Calculated properties

PBEsol ΔSCF on HSE06 geometries run on commensurately grown Si0.5Ge0.5 on the (001) surface of silicon, Ge atom (bonded to 3 Si at 2.37 to 2.41 Å and 1 Ge at 2.44 Å; 3.8 Å from the defect's centre; 4.9 Å into the Si0.5Ge0.5 from the interface) at a Ge vacancy (charge -1; spin moment 1 μB; 2.1 Å into the Si0.5Ge0.5 from the interface) in a stack (remark: atoms' shifts narrowly missed their lab check; one small model of the interface) finished: initial-state Ge 2p CLS vs. the mean line of the defect-free Si0.5Ge0.5 interior = -0.26 eV, Ge 2p final-state shift vs. the average peak position in the interior of the pristine Si0.5Ge0.5 = -0.04 eV